First-principles data

crystal & space group & case & functional & remark & result \\
\hline
SrCaInN & Cmcm & (001) surface & r²SCAN & - & surface energy 0.6 J/m2 \\
rhombohedral TlGe$_{3}$SbTe$_{5}$ & R3m & point defect V$_{\mathrm{Te}}^{0}$ & r2SCAN+rVV10 & - & change of the net moment by a vacancy 0.00 μB \\
D022 NbPd3 & I4/mmm & - & LDA & - & net magnetic moment 0.0 μB/atom \\
orthorhombic ordered MnNiGe$_{0.5}$Si$_{0.5}$ & Pmn2$_{1}$ & - & r²SCAN & - & volume 13 Å³/atom \\
monoclinic Ge$_{2}$AsTe$_{6}$(22-1) & C2/c & - & RPBE & relaxed again to a c axis 7% longer than its try's & adsorption energy of H by RPBE 0.06 eV \\
monoclinic ordered Bi$_{2}$Se$_{0.5}$S$_{2.5}$ & C2/m & - & HSE06 & - & calculated band gap 1.0 eV \\
triclinic MnGa$_{2}$(110) & P-1 & - & r²SCAN & - & surface energy 1.0 J/m2 \\
L12 TiPd$_{3}$(211) & Pm-3m & - & r²SCAN & - & work function 4.5 eV \\
monoclinic La$_{4}$CoGa & C2/c & - & r2SCAN+rVV10 & - & formation energy -0.2 eV/atom \\
hexagonal ErAgPb & P-62m & - & r²SCAN & - & formation energy -0.5 eV/atom \\
tetragonal CuAlSnSe$_{4}$(213) & I-4 & - & r2SCAN+rVV10 & may be polar & surface energy 0.7 J/m2 \\
tetragonal Li$_{3}$MnO$_{3}$ & P4$_{2}$/mnm & - & r²SCAN & - & calculated band gap 2.2 eV \\
ZrFe2P2 & I4/mmm & - & r²SCAN & - & shear modulus 133 GPa; Young's modulus 328 GPa \\
hexagonal Mg$_{2}$Ge$_{3}$O$_{8}$ & P6$_{3}$mc & - & derived from HSE06, and from the study of self-trapping (r2SCAN+rVV10, with the carrier's self-interaction removed), with any spin-orbit correction & - & calculated band gap, with any spin-orbit shift, less the depth of the self-trapped hole's level 2.56 eV \\
cubic Ti$_{7}$NbN$_{8}$(100) & Fm-3m & - & r²SCAN & - & surface energy 1.5 J/m2 \\
NaHoGeO4 & Pnma & (301) surface & r²SCAN & - & surface energy 1.2 J/m2 \\
trirutile-type Al$_{2}$TeO$_{6}$ & - & ion: Cu, by: interstitial, directions: 1 & HSE06 (on a learned potential's structures, which DFT didn't relax again where its forces were small, with any size correction from that potential's own relaxations, and in HSE06's lattice) & - & migration barrier for interstitial Cu along the easiest path, by HSE06 1.11 eV \\
triclinic Pb$_{15}$Zr$_{16}$NbO$_{48}$ & P1 & - & r²SCAN & - & formation energy -2.7 eV/atom \\
rhombohedral CaMgTi$_{2}$O$_{6}$ & R3 & - & r2SCAN+U & - & net magnetic moment 0.0 μB/atom \\
orthorhombic BaSbTe$_{3}$ & P2$_{1}$2$_{1}$2$_{1}$ & - & r2SCAN+rVV10 & - & density 6.00 g/cm³; energy above competing phases -21 meV/atom; cohesive energy 3.44 eV/atom \\
Ba2FeZr3F20 & P1 & - & r²SCAN & - & volume 16 Å³/atom \\
Ba2Mg3Si4 & C2/m & - & r²SCAN & - & bulk modulus 53 GPa \\
tetragonal MnNi$_{7}$As$_{2}$(101) & I4/mmm & - & r²SCAN & - & work function 4.5 eV \\
orthorhombic ZrGeTe$_{4}$(010) & Cmc2$_{1}$ & - & r2SCAN+rVV10 & - & semilocal electron affinity 4.29 eV; semilocal ionisation energy 4.60 eV \\